r²SCAN+U predicts that chromium orthophosphate (CrPO4) [Imma, no. 74] has a formation energy from the elements of -2.5 eV/atom.
DFT-r2SCAN gives Ba3CaSi2O8 [P-3m1, no. 164] a formation energy from the elements of -3.3 eV/atom.
r²SCAN+rVV10 gives Tl3OI [P63/mmc, no. 194] a formation energy from the elements of -0.7 eV/atom.
DFT-r2SCAN predicts that CePdF6 [Fm-3m] has a formation energy from the elements of -3.0 eV/atom.
DFT-r2SCAN predicts that BaMn2SnSb [P4/nmm] has a formation energy from the elements of -0.6 eV/atom.
LAK gives rubidium monophosphide (RbP) [P212121, no. 19] a formation energy from the elements of -0.5 eV/atom.
DFT-HSE06 gives ZnAl2Se4 [I-4] a formation energy from the elements of -1.0 eV/atom.
DFT-r2SCAN predicts that Fe4CoRhPd2 [I4/mmm, no. 139] has a formation energy from the elements of -0.1 eV/atom.
DFT-r2SCAN gives BaCdAs [C2/m, no. 12] a formation energy from the elements of -0.9 eV/atom.
DFT-PBE predicts that Fe3Al2Si4 [Cmcm, no. 63] has a formation energy from the elements of -0.4 eV/atom.
DFT-r2SCAN gives ScTiRh2 [Fm-3m] a formation energy from the elements of -0.9 eV/atom.
DFT-PBE predicts that CuAuF7 [Imma, no. 74] has a formation energy from the elements of -1.1 eV/atom.
r²SCAN+rVV10 gives RbCrI3 [Pnma, no. 62] a formation energy from the elements of -1.0 eV/atom.
DFT-PBEsol predicts that NbV2N [C2221, no. 20] has a formation energy from the elements of -0.8 eV/atom.
DFT-HSE06 predicts that Hg2HfF6 [C2/m, no. 12] has a formation energy from the elements of -2.8 eV/atom.
DFT-r2SCAN gives HfTiN2 [P4/nmm] a formation energy from the elements of -1.9 eV/atom.
r²SCAN+rVV10 gives Ca2PH [R-3m] a formation energy from the elements of -1.0 eV/atom.
r²SCAN+U gives MgFeGe2O6 [C2/c, no. 15] a formation energy from the elements of -2.1 eV/atom.
DFT-r2SCAN predicts that MnFe(BO3)(CO3) [P2/c] has a formation energy from the elements of -1.9 eV/atom.
DFT-r2SCAN predicts that SrRu3B2 [P6/mmm, no. 191] (NM calculation) has a formation energy from the elements of -0.2 eV/atom.
DFT-r2SCAN gives Li8Co3S8 [R3m, no. 160] a formation energy from the elements of -1.0 eV/atom.
DFT-r2SCAN predicts that CaCu2H2 [P6/mmm, no. 191] has a formation energy from the elements of -0.1 eV/atom.
r²SCAN+rVV10 predicts that Ca2AuSb [Pnma, no. 62] has a formation energy from the elements of -1.0 eV/atom.
r²SCAN+rVV10 gives K2AuI [Fm-3m, no. 225] a formation energy from the elements of -0.9 eV/atom.
r²SCAN+U+rVV10 predicts that Mn4NBr5 [P-3m1, no. 164] has a formation energy from the elements of -1.0 eV/atom.
DFT-r2SCAN gives BaMn3NiP3 [P4/nmm, no. 129] a formation energy from the elements of -0.8 eV/atom.
As measured, Ba2SiO4 (Pnma) has a formation enthalpy of -2287.8 kJ/mol (298 K). DFT-r2SCAN gives dibarium silicate (Ba2SiO4) [Cmcm, no. 63] a formation energy from the elements of -3.2 eV/atom.
DFT-r2SCAN gives TlSb2O6 [P-31m, no. 162] a formation energy from the elements of -1.3 eV/atom.
DFT-r2SCAN gives KNbS2 [P63/mmc, no. 194] a formation energy from the elements of -1.4 eV/atom.
Measurements on V2O5 (Pmmn) find a formation enthalpy of -373 kcal/mol, or -2.31 eV/atom (298 K). DFT-r2SCAN predicts that divanadium pentoxide (V2O5) [C2, no. 5] has a formation energy from the elements of -2.4 eV/atom.
DFT-r2SCAN gives Hf4OsIr3 [Im-3m, no. 229] a formation energy from the elements of -0.9 eV/atom.
DFT-r2SCAN gives BaMg2Sn2 [P4/nmm, no. 129] a formation energy from the elements of -0.6 eV/atom.